DFT results

CePt2In6Pb (space group I4/mmm)
functional: r2SCAN+rVV10
formation enthalpy: -0.57 eV per atom

HgZnS2 (space group R3m)
functional: r2SCANh
formation enthalpy: -0.60 eV per atom

monoclinic LiSn₄Te₅ (space group C2/m, no. 12)
functional: r2SCAN+rVV10
formation enthalpy: -0.40 eV per atom

rhombohedral La₂ZnNiO₆ (space group R-3, no. 148)
functional: DFT-HSE06
formation enthalpy: -2.35 eV per atom